Simulation summary

## Mo [Im-3m], cleavage through a sheet of interstitial He in the (100) plane, 2.52 He per nm² or 1 per 4 primitive cells of the plane, neutral cell, cut between atomic planes 1.58 Å apart
PBEsol on rescaled r2SCAN geometries results
remark: not checked against measurements; may be of another magnetic state
change in the rigid work of separation per He atom (from the pure crystal's): -4.51 eV
peak traction (in rigid separation, estimated at r2SCAN's peak opening): 31.6 GPa
relative change in the peak traction (from the pure crystal's, estimated at r2SCAN's peak opening): -25.2 %